Simulation summary

crystal & symmetry & system & functional & remark & result \\
\hline
MoCo₂B₂ & I4/mmm & - & GAM & - & volume 9.0 Å³/atom \\
ordered Si₀.₅Ge₀.₅ & Amm2 & +4.5% shear strain between [100] and [001] & Tersoff (force field) & - & lowest optical phonon at the zone centre (negative if imaginary) 122.2 cm⁻¹ \\
Li2InAsS4 & I-42m & - & PBEsol & doubtful: two programs disagree under PBEsol & calculated band gap 0.49 eV \\
scheelite-type BaWO4 & I41/a & - & PBEsol & - & volume 16.4 Å³/atom \\
ordered Hf₀.₅Ti₀.₅Si₂ & C2/m & - & HISS & - & density of states within about 0.2 eV of the Fermi level 0.311 states/eV per atom \\
Cd3Zn3S4Te2 & P3m1 & - & r2SCAN & - & volume 25.4 Å³/atom \\
rhombohedral nickel carbide & - & - & MACE-MPA-0 (machine-learned potential) & - & volume 9.8 Å³/atom \\
β-lithium aluminide & - & +0.75% biaxial strain in the (110) plane & BLYP & - & density of states within about 0.2 eV of the Fermi level 0.178 states/eV per atom; mean Fermi velocity 5.216 10⁵ m/s; energy relative to the unstrained cell 0.551 meV/atom; mean in-plane stress, positive in tension 0.727 GPa \\